Computed values

Crystal, Space group, System, Method, Remark, Result
a 5-atom Rh cluster on monolayer 1T-SnS2, -, "lowest form found, unreacted with the surface", rev-vdW-DF2, the same calculation in r2SCAN+rVV10 missed its lab check; a much lower form may have been missed; rests on an intact structure that is metastable against reacting with the surface; a cluster reacted with the surface in this method; the flat form isn't level, "average adatom–adatom binding energy per atom of the cluster, isolated-adatom reference (positive = attractive) -0.25 eV; binding energy of one atom to the rest of the adsorbed cluster, relative to an isolated adatom (positive if bound) 0.44 eV; per-atom energy with the bulk metal as zero 1.20 eV; energy released per atom on forming the adsorbed cluster from free gas-phase atoms (positive if exothermic) 4.92 eV"
In-Zn-O in the amorphous phase (In:Zn at. ratio 1:5), -, "Zn atom (bonded to 4 O; 2.92 Å from the defect) at an O vacancy (charge +2; the missing O was bonded to 4 Zn; nearest metals Zn at 1.7 Å, Zn at 2.1 Å, Zn at 2.9 Å, Zn at 2.9 Å and Zn at 3.0 Å)", LAK on r2SCAN geometries, such values missed their lab check; a learned potential made the glass, ⁶⁷Zn quadrupolar coupling constant C_Q 28.1 MHz
the gas-phase dissociative ionization e⁻ + Ta(OH)2 → Ta(OH) + OH⁺ + 2 e⁻, -, -, r2SCAN-D4//ωB97X-D3(BJ), not checked against measurements; a ground state's spin is unsure, minimum energy thermochemically required for the reaction at 0 K 19.05 eV
amorphous InGaZnO_x (In/Ga/Zn molar ratio 5/1/3), -, "Zn atom (bonded to 5 O; 2.35 Å from the defect) at interstitial H (charge -1; as a hydroxyl; nearest metals Zn at 2.4 Å, In at 2.5 Å, In at 2.6 Å, In at 2.9 Å and In at 3.1 Å)", r2SCAN, "not checked against measurements; a learned potential made the glass; it may ionize in a larger cell; metals trap two of the electrons, and in HSE06 such forms are almost never as stable as charge +1; includes a lasting rearrangement of the glass; without the cell's charged background, about 0.2 eV higher per unit of positive charge; with the core hole its sign may differ", Zn 1s BE shift (initial state only) vs. mean Zn BE of the defect-free film 0.06 eV; change in the atom's initial-state Zn 1s binding energy on introducing the defect 0.25 eV
Al₂SiO₅ (amorphous), -, "reaction Si-O + H2O → Si-OH + H-O of one molecule with one Si-O bond, representative scissile bond of 1.6 Å, attacked Si center 4-fold coordinated by O, departing O 2-fold by Si with a bond angle of 137°", r2SCAN on r2SCAN+rVV10 geometries, "barely checked against measurements; a learned potential made the glass; other bonds change too; probably about 0.2 eV too low, to judge by coupled cluster on molecules; the search is unsure in glasses with a metal; the attacked bond doesn't fully break; a higher saddle may lie on the way", E(TS) − E(free molecule) − E(empty glass) 1.81 eV
dissociation of adsorbed HCO into adsorbed CO and H on Ir(211), -, -, optB88-vdW//rev-vdW-DF2, the same calculation in rev-vdW-DF2 missed its lab check; the saddle is mainly another motion than the bond's breaking, activation energy (Ea) relative to the adsorbed reactant state 0.52 eV
"C-substituted SiGe (F-43m, 3.7% C occupancy on the Si site, 8.7×10²⁰ cm⁻³)", -, "ordered alloy phase, periodic dopants in the neutral charge state, undoped r2SCAN lattice vectors, spin-orbit effects omitted", r2SCAN, the same calculation in HSE06 missed its lab check; other states lie between the host-like edges, theoretical dopant-induced band-gap change ΔEg between host-derived band edges -0.021 eV
the gas-phase dissociative electron attachment e⁻ + toluene → C7H7⁻ (SMILES Cc1[c]cccc1) + H, -, -, r2SCAN-D4//ωB97X-D3(BJ), not checked against measurements, minimum energy thermochemically required for the reaction at 0 K 3.68 eV
Σ75 (7-51)[11-2] symmetric tilt grain boundary in fluorite CoSi2, -, -, PBEsol, not checked against measurements; may include another fault beside the boundary; a lower structure may exist; may depend on the cell's size, grain boundary energy 1.128 J/m^2
clean (110) surface of tungsten, -, "reaction Mo(PhEt)2 → C16H19Mo* + H* (by C-H scission; Mo(PhEt)2 = bis(ethylbenzene)molybdenum) at a full inhibitor layer of butanal (bound by butanal → C4H7O* + ½ H2; 4.0 per nm²), less one molecule per cell,, 1.48 nm² supercell", rev-vdW-DF2//r2SCAN+rVV10, not checked against measurements, "apparent activation energy relative to the separated reactants -0.15 eV; activation energy from the adsorbed state 0.73 eV; ΔETS = ETS(with inhibitor) − ETS(without inhibitor), best site on each surface 3.10 eV; ΔEr for forming the adsorbed products from the non-interacting reactants -1.07 eV"
bare Cu(111), -, "reaction C6H6N* + H2O → aniline + OH* at a full inhibitor layer of aniline (bound by aniline → C6H6N* + ½ H2; 5.4 per nm²), 1.48 nm² cell, gas at 10 Pa", transition-state theory on rev-vdW-DF2//r2SCAN+rVV10, r2SCAN+rVV10 missed its lab check on layers' densities and losses; the loss may only thin the layer; the reference surface relaxed to a lower form, "log10 of the net turnover frequency in s⁻¹ at 150 °C, neglecting competing reactions -1.9; log10 of the net turnover frequency in s⁻¹ at 250 °C, neglecting competing reactions -1.4; log10 of the net turnover frequency in s⁻¹ at 350 °C, neglecting competing reactions -1.0; log10 of the net turnover frequency in s⁻¹ at 450 °C, neglecting competing reactions -0.8"
hydroxylated α-cristobalite SiO₂(101) with 4.9 single silanols per nm², -, "reaction O-AlMe2* + H2O + H2O → O-AlMe(OH)* + CH4 + H2O (co-reactant's ligand exchange; following O-H* + AlMe3 → O-AlMe2* + CH4; the grafted Al is bonded to one O and one OH of the surface), 1.63 nm² surface cell", RPBE//r2SCAN+rVV10, not checked against measurements, "reaction energy ΔE, separated reactants → separated products -1.55 eV; reaction energy for the lowest-energy site found, between separated reactants and separated products -1.82 eV; product-complex energy relative to the separated reactants (products adsorbed, not yet desorbed) -1.54 eV; combined desorption energy of both gas-phase products -0.02 eV"
a-In-Zn-O (In:Zn = 5:1) containing an O_i defect, -, "peroxo species when q = 0, r(O–In) = 2.19, 2.20, 2.64 Å and, for the partner atom, r(O′–In) = 2.13, 2.29 Å", HISS, "a learned potential made the glass; not checked against measurements, and a related check on crystals missed; a single hole may be bound too weakly; one site in one model; includes a lasting rearrangement of the glass", U_eff -0.90 eV
reaction Ge(SiH₃)₂(g) + e⁻ → Ge(SiH₃)⁺(g) + SiH₃⁻(g) + e⁻, -, -, PBE0-D3(BJ)//ωB97X-D3(BJ), not checked against measurements, minimum energy thermochemically required for the reaction at 0 K 8.72 eV
clean (110) surface of molybdenum, -, "reaction Mo(MeCp)(CO)2(NO) → Mo(MeCp)(CO)2(NO)* (between the inhibitors; Mo(MeCp)(CO)2(NO) = dicarbonyl(methylcyclopentadienyl)(nitrosyl)molybdenum) at a full inhibitor layer of (dimethylamino)trimethylsilane (bound by SiMe3(NMe2) → SiC5H14N* + ½ H2; 2.0 per nm²), 1.54 nm² supercell", optB88-vdW//r2SCAN+rVV10, "not checked against measurements; the inhibitors move aside, over an unknown barrier; the top may be a constrained point on the way into the layer", apparent activation energy relative to the separated reactants -0.30 eV; activation energy from the adsorbed state 0.35 eV
an isolated pair of neutral O and Mo atoms, -, "lowest electronic state found, spin-unrestricted", scalar-relativistic r2SCAN, -, expectation value of the S² operator with the atoms 0.15 Å apart 2.00; expectation value of the S² operator with the atoms 0.2 Å apart 0.00; expectation value of the S² operator with the atoms 0.25 Å apart 0.00; expectation value of the S² operator with the atoms 0.3 Å apart 0.00; expectation value of the S² operator with the atoms 0.35 Å apart 0.00; expectation value of the S² operator with the atoms 0.4 Å apart 0.00
Cu-decorated (202̄1)[12̄10] symmetric tilt grain boundary in hcp Ru, -, "substitutional solute on the Ru site, 4.18 atoms nm⁻²", r2SCAN + Landauer transport, this method missed its lab check on pure metals' clean boundaries; may not be converged, solute-induced increase in specific grain boundary resistance 0.197 fΩ m²; resistance–area product (RA) 0.663 fΩ m²; electron reflection coefficient R (mean) 49.9 %; ballistic Landauer conductance per unit area 0.7519 ×10¹⁵ S/m²
clean TiN(100) surface, -, "Si atom (bonded to 3 Cl, and to Ti of the surface) of intact adsorbed Si2Cl6, adsorbed at an areal density of 0.86/nm²", r2SCAN on r2SCAN+rVV10 geometries, "partly dissociated, with a bond stretched by over 18%", "initial-state Bader charge of Si (no core hole) 1.55 e; Bader charge of Si with the core hole (hole charge included) 1.00 e; number of electrons gained by the adsorbate on core-hole formation from Bader analysis, which overestimates the charge transfer 0.82"
iodine–cesium neutral-atom pair in isolation, -, lowest-energy spin-unrestricted solution found, scalar-relativistic LDA, unlike r2SCAN's, number of excess majority-spin electrons at a distance of 0.6 Å 4; number of excess majority-spin electrons at a distance of 1.6 Å 0.00
gaseous Mo(CO)4(CNMe), -, name: tetracarbonyl(methyl isocyanide)molybdenum, ωB97M-V//ωB97X-D3(BJ), not checked against measurements; far from the other functionals, adiabatic ionization energy 7.02 eV
gas-phase dissociation GaH(OiPr)⁺ → Ga(OiPr)⁺ + H, -, -, ωB97M-V//ωB97X-D3(BJ), not checked against measurements, E_diss at 0 K 3.06 eV
amorphous InGaZnO_x (In/Ga/Zn molar ratio 3/1/1), -, "O atom (bonded to 3 In; 2.07 Å from the defect) at interstitial H (charge +1; as a hydroxyl; nearest metals In at 2.6 Å, In at 2.7 Å, Zn at 2.9 Å, In at 2.9 Å and In at 3.1 Å)", r2SCAN, "not checked against measurements; a learned potential made the glass; without the cell's charged background, about 0.2 eV higher per unit of positive charge; with the core hole its sign may differ", O 1s BE shift (initial state only) vs. mean O BE of the defect-free film 0.23 eV; change in the atom's initial-state O 1s binding energy on introducing the defect 0.20 eV
the reaction CH3CH2CH3* → CH3CH2CH2* + H* on Si-terminated NbSi2(10-12), -, -, harmonic transition-state theory on rev-vdW-DF2, this method missed its lab check on barriers, "log10(kf/s⁻¹) at 200 °C -0.2; log10(kf/s⁻¹) at 300 °C 1.9; log10(kf/s⁻¹) at 400 °C 3.3; log10 of the reverse rate coefficient in s⁻¹ per surface site at 300 °C, for unit coverages of the reacting species -0.8; base-10 logarithm of the reactive sticking coefficient at 300 °C -10.7"
gas-phase reaction [PbEt2]2 → 2 PbEt2, -, -, ωB97M(2)//PBE0-D3(BJ), not checked against measurements, enthalpy change of dissociation at 298 K 41.3 kJ/mol
O* on Al-terminated RuAl(100), -, "1.4 oxygen atoms per square nanometre, energetically most favourable site", RPBE on rescaled rev-vdW-DF2 geometries, the same calculation in rev-vdW-DF2 missed its lab check on pure metals, "oxygen chemisorption energy (gas reference: H₂O minus H₂, exothermic negative) -0.88 eV"
a Ga dangling bond (backed by three N) near the interface of SiO2 on the polar faces of GaN, -, "0.7 Å into the GaN from interface 1, the Ga face, (0001), of GaN against SiO2, total charge 0, reaction: Ga-H + H′2 → Ga-H′ + HH′", RPBE, one path at one site in one model; an end point may not be fully relaxed; the path dips below its end; not checked against measurements, final-state energy relative to the isolated neutral passivated site and gas-phase H₂ 0.34 eV
Si₂N₂O (amorphous), -, "reaction Si-N + HBr → Si-Br + H-N of one molecule with one Si-N bond, one 1.73 Å bond picked for low TS energy and forming Si–N–Si angles of 93° and 156°, with 1 O and 3 N on the attacked Si and 3 Si on the leaving N", r2SCAN on r2SCAN+rVV10 geometries, "barely checked against measurements; a learned potential made the glass; probably about 0.2 eV too low, to judge by coupled cluster on molecules; the highest of 2 saddles; the attacked bond doesn't fully break; a higher saddle may lie on the way", E(TS) − E(free molecule) − E(empty glass) 1.54 eV; Ea (from the molecule's lowest state next to the bond) 0.49 eV
zinc-blende GaSb, F-43m, "Ge on Ga's site, charge +1, no free-carrier scattering, 1e20 defects/cm³", HSE06 (partly with r2SCAN force constants) + T-matrix and Boltzmann transport, the same calculation in r2SCAN missed its lab check on dopants that give free carriers; the change in the bonds probably reaches beyond the atoms calculated, lattice thermal conductivity at 300 K with defect scattering from the mass difference only 40.8 W/mK
"aqueous conversion of [Ge(C6H6O7)(OH)2(H2O)2] (octahedral, singlet, ligand bound by 1 alcohol O and 1 carboxyl O, protonated at carboxyl O ×2) to [Ge(C6H7O7)(OH)3] (trigonal bipyramidal, singlet, ligand bound by 1 alcohol O and 1 carboxyl O, protonated at carboxyl O ×3)", -, "balanced by liquid water; ligand, in any protonation state: citrate", ωB97M-V/SMD//B3LYP-D4 with 12 explicit outer waters and a learned potential's vibrations, not checked against measurements; unsure by about 10 kJ/mol, ΔG° at 25 °C 8.0 kJ/mol
wurtzite GaN, P63mc, "Ge on Ga's site next to a vacancy of Ga, charge -1, spin 1/2, about Cs symmetry, nucleus: N with 3 Ga at 1.85 to 1.86 Å, 3.49 Å from the atom with the most spin, mean of 2 alike", r2SCAN on HSE06 geometries, -, quadrupolar coupling constant CQ for nitrogen-14 -2.06 MHz; net unpaired spin inside the atomic Voronoi polyhedron 0.050 electrons
the reactant complex of the gas-phase abstraction Rh(MeCp)(chd) + H → Rh(cyclo[C(CH2)CHCHCHCH])(chd) + H2, -, "doublet; chd: 1,3-cyclohexadiene", ωB97X-D3(BJ), -, "ΔS(298 K, 1 bar) relative to separated reactants -89.3 J/(mol K); bond length d_Rh–H of the additional bond between the two reacting species 1.56 angstrom; Mayer bond order of the extra rhodium–hydrogen bond connecting the two reactant fragments 0.87; Hirshfeld partial charge summed over the first reactant's atoms 0.10 e; sum of atomic spin populations over the first reactant 0.98"
MoC, P-6m2, "dissolved Ru, rich limits set by the pure elements or spontaneous vacancies, ignoring other compounds", r2SCAN, this method missed its lab check; may not be converged with the cell's size; this route is in doubt, "activation energy for C-vacancy-mediated diffusion at equilibrium under Mo-rich conditions, referenced to the most stable site 8.98 eV; activation energy for C-vacancy-mediated diffusion at equilibrium under C-rich conditions, referenced to the most stable site 10.26 eV"